Cu3V2O8 (P21/c), Se substituting for O (site 2 of 4), 1 in 16 by r2SCAN (remark: not the ground state) => net magnetic moment of the simulation cell (spin only) 5.999 Bohr magnetons, highest spin magnetic moment among all atomic sites 0.671 Bohr magnetons
indium(II) sulfide (I4/mcm, no. 140) by LDA => formation energy from the elements -0.50 eV atom⁻¹ [measured: InS (Pnnm): formation enthalpy = -32 kcal/mol (298 K)]
Ni2AuGa (P4/mmm, no. 123), neutral point defect Au_Ni, 32-atom cell, from the pure elements by HSE06 (remark: doubtful: it includes the strain energy of another functional's geometry) => E_form 0.43 eV
NiV2Se6 (C2/m), Hf substituting for V, 1 in 6 by MS-B86bl (remark: doubtful: it includes the strain energy of another functional's geometry) => substitution energy E_sub -1.28 eV